Calculated properties

Crystal & Space group & Theory & Bulk modulus B [GPa] \\
\hline
C$_8$H$_{34}$Al$_2$N$_6$O$_{16}$P$_4$ & P$\bar{1}$, triclinic & r²SCAN+rVV10 & 36 \\
CaZrS$_3$ (calcium zirconium sulfide) & Pnma, orthorhombic & r2SCAN & 73 \\
Mg$_5$Au$_4$Bi & P4/mmm, tetragonal & r2SCAN & 74 \\
Y3Ni2Al7 & R-3m & r2SCAN & 99 \\
Cs$_3$(B$_{12}$H$_{12}$)Br & R$\bar{3}$m, rhombohedral & r2SCAN & 15 \\
MgZrO$_3$ (magnesium zirconium trioxide) & R$\bar{3}$, rhombohedral & r2SCAN & 156 \\
La$_3$Mg$_3$IrPt$_2$ & P$\bar{6}$2m, hexagonal & r2SCAN & 77 \\
ZrMn$_2$Ni$_9$ & P4/mmm, tetragonal & r2SCAN & 182 \\
SrCuSn$_2$ & Cmcm, orthorhombic & r2SCAN & 55 \\
Ba$_2$HfF$_8$ & Pnma, orthorhombic & r2SCAN & 57 \\
Ta3V2Mo3 & Immm & r2SCAN & 224 \\
V$_3$Mo$_3$Si$_2$ & Pmm2, orthorhombic & r2SCAN & 239 \\
WMo$_2$Fe & Cmmm, orthorhombic & r2SCAN & 246 \\
Mn7Pd9 & I4/mmm & r2SCAN & 146 \\
Ca4In3Ga & P4/mmm & r2SCAN & 39 \\
TiNiIrPt & Pmmm, orthorhombic & r2SCAN & 257 \\